Within r2SCANh, InGa3Al4As8 in C2 (at 3 GPa) is found to have a calculated direct gap E_g,dir of 1.850 eV.
WPS5 in C2/c was studied in r2SCAN, where its E_form equals -0.3 eV atom⁻¹.
Within WC, Hg2C in Fm-3m is found to have a volume per atom of 18 A^3/atom.
Within TM, CoAu6Al in P4/mmm (remark: not the ground state) is found to have a largest local magnetic moment (spin contribution) of 1.908 μB.
KZnCoH6 in P312 was studied in r2SCAN, where its E_form equals -0.2 eV atom⁻¹.
Within rev-vdW-DF2, InSeF in C2/m is found to have a modulus of rigidity (Hill average) of 11.06 GPa, a modulus of elasticity (Hill average) of 29.26 GPa, a Poisson's ratio ν_H in the Hill approximation of 0.322 and a directionally averaged hole effective mass (harmonic mean) of 0.711 m_e.
HfZr2Pt4As4 in I-42m was studied in HSE06, where its density equals 10.63 g/cc, its average nearest-neighbour interatomic distance equals 2.614 Å, its a equals 6.121 Å, its unit-cell edge length c equals 12.02 Å and its mean first-shell distance at the As site equals 2.768 Å.
Within PET-MAD-S 1.6 (machine-learned potential), In4SeS4 in C2/m is found to have a wavenumber of the lowest-lying optical phonon at the Brillouin zone centre (negative if imaginary) of 61.93 cm-1.